Crystal, Space group, Method, Absorption of a small sphere in water (400 to 700 nm) [μm²/μm³], Absorption of a small sphere in water (700 to 1350 nm) [μm²/μm³]
monoclinic Cu2AuZnAl, "P21/m, no. 11", r2SCAN, 25, 2.3